Calculated properties

## ordered Hf0.5Ti0.5B [Pmn21, No. 31], (100) surface plane, 9.4 Å film
r²SCAN+SOC results
remark: doubtful: it includes the strain energy of another functional's geometry
surface energy σ: 3.0 J/m2

## ReGe2 [C2/m], (100) surface, 16.0 Å film
r2SCAN results
surface energy σ: 1.7 J/m2

## LaTaO4 [Cmc21], (010) surface, 22.5 Å film
MACE-MPA-0 (machine-learned potential) results
surface energy σ: 0.7 J/m2

## rock-salt GaN [Fm-3m], (001) surface, 12.8 Å film
WC results
surface energy σ: 1.1 J/m2

## anti-ThCr2Si2-type Gd2BiO2, (101) surface plane, 11.2 Å film
PBEsol results
surface energy σ: 0.9 J/m2

## AuLiTe4 [P2/c], (010) surface, 13.1 Å film
PBE results
remark: doubtful: it includes the strain energy of another functional's geometry
surface energy σ: 0.2 J/m2

## face-centered cubic Tc, (001) surface plane, 21.3 Å film
PBE results
surface energy σ: 2.9 J/m2

## CoRhAl [P3m1], (11-20) surface, 5.4 Å film
revPBE results
remark: doubtful: it includes the strain energy of another functional's geometry
surface energy σ: 1.7 J/m2

## Bi2OSe2 [P4/nmm, No. 129], (100) surface plane, 4.0 Å film
PBEsol results
surface energy σ: 0.3 J/m2

## Nb, (001) surface plane, 4.9 Å film
PET-OMAD-S (machine-learned potential) results
surface energy σ: 2.4 J/m2
expt.: Nb (Im-3m): mean surface energy = 2.1 J/m² (high temperature, printed temperature unit doubtful)

## theta-Al2O3 [C2/m, No. 12], (100) surface plane, 11.6 Å film
PET-OMat-S (machine-learned potential) results
surface energy σ: 0.6 J/m2
expt.: Al2O3 (phase not stated): mean surface energy = 0.905 J/m² (polycrystal)

## Ca2SnO4 [Pbam], (010) surface, 9.7 Å film
rigid-ion Morse (force field) results
surface energy σ: 1.5 J/m2

## ZrSi2 [Fddd, No. 70], (110) surface plane, 6.6 Å film
PBEsol results
remark: doubtful: it includes the strain energy of another functional's geometry
surface energy σ: 2.3 J/m2

## W2MoSi6 [C222, No. 21], (001) surface plane, 6.6 Å film
PBEsol results
remark: doubtful: it includes the strain energy of another functional's geometry
surface energy σ: 2.4 J/m2

## MgO, (110) surface plane, 4.5 Å film
SevenNet-l3i5 (machine-learned potential) results
surface energy σ: 2.2 J/m2
expt.: MgO (Fm-3m): surface energy = 1.2 J/m² (298 K)

## Y2AlSnSi2 [C2/m, No. 12], (010) surface plane, 6.2 Å film
PBE results
remark: doubtful: it includes the strain energy of another functional's geometry
surface energy σ: 0.9 J/m2

## Li2Ga [Cmcm, No. 63], (010) surface plane, 9.4 Å film
PBEsol results
surface energy σ: 1.3 J/m2

## TaNbCN [P3m1, No. 156], (11-20) surface plane, 7.5 Å film
MACE-MPA-0 (machine-learned potential) results
surface energy σ: 2.4 J/m2

## tetragonal WSi2 [I4/mmm], (101) surface, 8.9 Å film
PBE results
remark: doubtful: it includes the strain energy of another functional's geometry
surface energy σ: 2.2 J/m2

## alpha-cristobalite-like CO2 [P41212], (100) surface, 4.0 Å film
PET-MAD-S 1.6 (machine-learned potential) results
surface energy σ: -0.7 J/m2

## Mg2ZnO3 [P-3m1, No. 164], (11-20) surface plane, 6.0 Å film
r2SCAN results
surface energy σ: 2.1 J/m2

## InScO3 [R3c, No. 161], (11-20) surface plane, 10.9 Å film
r2SCAN results
surface energy σ: 1.6 J/m2

## ThPb [R-3m], (11-20) surface, 7.0 Å film
PBEsol results
surface energy σ: 1.1 J/m2

## Li5NCl2 [R-3m, No. 166], (11-20) surface plane, 5.4 Å film
MACE-MPA-0 (machine-learned potential) results
surface energy σ: 0.5 J/m2